| compound | functional | remark | Mo-Si distance (new bond in the first product) [Å] | Mo-Si Mayer bond order (new bond in the first product) | Hirshfeld charge on the Mo in the first product [e] |
|---|---|---|---|---|---|
| reaction MoO2Br2(g) + Si2Cl6(g) → MoO2(SiCl3)Br(g) + SiBrCl3(g) | ωB97X-D3(BJ) | a species has a lower, rearranged form | 2.53 | 0.89 | 0.74 |